Calculated properties

The (001) face of orthorhombic barium fluoride (space group Pnma) (thickness t = 4.0 Å) was studied in DFT (PBE), where its average nearest-neighbor distance equals 2.550 Å, its film thickness t from the outermost nuclear positions equals 2.439 Å and its min. internuclear distance equals 2.542 Å.